According to rev-vdW-DF2, the reaction Si3H8* → SiH3SiH2* + SiH3* on Ni/Si-terminated NiSi(111) precovered with 1.9 (Cp) per nm² (1.54 nm² cell) has a Si···Si distance in the TS, breaking bond of 2.82 angstrom, a magnitude of the imaginary frequency at the transition state in the rigid-slab approximation of 92 1/cm, a net charge on the adsorbate at the saddle point (Bader partitioning) of -0.59 e and a zero-point energy correction to the forward activation energy of -0.08 eV.
At the rev-vdW-DF2 level, the dissociative step Si2Cl6* → 2 SiCl3* on the Si-terminated TaSi2(10-12) slab precovered to 6.5 Br nm⁻² (in-plane cell area 1.53 nm²) (remark: the surface itself rearranges; the layer rearranges into a higher form than its reference, and a lower one may exist; further bonds break past the saddle) shows a Si···Si distance in the TS, breaking bond of 2.83 angstrom, a magnitude of the imaginary frequency at the transition state in the rigid-slab approximation of 22 1/cm, a net charge on the adsorbate at the saddle point (Bader partitioning) of -0.78 e and a zero-point energy correction to the forward activation energy of -0.05 eV.